solid V(S2CNEt2)3, molecular crystal, SG P21/c, 4 f.u./primitive cell by rev-vdW-DF2 → mean r(V–S) 2.434 angstrom, closest intermolecular S···H contact 2.76 angstrom, closest intermolecular C···H contact 2.69 angstrom, closest intermolecular N···H contact 2.75 angstrom